{"compound": "NbIrCu4", "space_group": "F-43m", "method": "DFT-PBEsol", "V/N [Å³/atom]": 12.5}
{"compound": "MoCo3Si4", "space_group": "R3", "system": "+0.5% (0001) biaxial strain", "method": "DFT-r2SCAN", "V/N [Å³/atom]": 11.8}
{"compound": "1T-NbS2", "space_group": "P-3m1", "system": "at 1 gigapascals", "method": "r2SCAN+rVV10+SOC", "V/N [Å³/atom]": 19.0}
{"compound": "C10H10Cl2CdN6O2", "space_group": "P-1", "method": "r2SCAN+D3(BJ)", "V/N [Å³/atom]": 10.6}
{"compound": "Mg5BeNiS8", "space_group": "Immm", "method": "DFT-PBEsol", "V/N [Å³/atom]": 17.1}
{"compound": "Cs4Au2BiP", "space_group": "Amm2", "method": "TM", "V/N [Å³/atom]": 37.7}
{"compound": "Zr3W3C5", "space_group": "Cm", "method": "PET-MAD-S 1.6 (machine-learned potential)", "V/N [Å³/atom]": 12.6}
{"compound": "Nb3Mo3PbGe", "space_group": "R3", "method": "PET-OMAD-S (machine-learned potential)", "V/N [Å³/atom]": 16.7}